First-principles data

[PBE+D3(BJ)] ScAgBr4 (space group P2/m): lattice constant a = 6.203 Å, lattice constant b = 3.893 Å, lattice constant c = 7.006 Å, density = 4.638 g/cm³, mean distance to the nearest neighbour = 2.681 Å, β of the conventional cell = 91.20 °